DFT-PBEsol run on Na2PbCdCl6 in R3, neutral Na vacancy (site 1 of 2), 30-atom cell, from the pure elements (remark: doubtful) finished: energy of formation = 4.28 eV
DFT-PBEsol run on La₄Cu₄O₄SSe₃ in P4mm, No. 99, neutral missing O atom, relative to the pure elements, supercell of 32 atoms finished: energy of formation = 6.19 eV